Within r2SCAN, V2MoH (I-4m2) is found to have a formation energy from the elements of -0.2 eV atom⁻¹. LiCu2VSe4 (P-42m) (temperature: 300) was studied in Boltzmann equation in PET-MAD, on a structure that the potential relaxed and DFT didn't, where its Tr(κ_L)/3 at room temperature (BTE, ML interatomic potential) equals 3.01 W/m-K, its BTE-calculated κ_latt in the direction of easiest heat flow at room temperature (ML interatomic potential) equals 4.04 W/m-K, its Boltzmann-transport lattice thermal conductivity κ_l along the poorest-conducting direction at room temperature from a machine-learned force field equals 0.95 W/m-K, its MLIP-based Boltzmann-transport lattice thermal conductivity anisotropy (highest/lowest direction) at room temperature equals 4.26, its Tr(κ_L)/3 of the isotope-pure crystal at room temperature from the phonon Boltzmann equation with an ML interatomic potential equals 3.05 W/m-K and its mean ratio of phonon linewidth to phonon frequency at room temperature from the Boltzmann equation with MLIP force constants equals 3.49 %.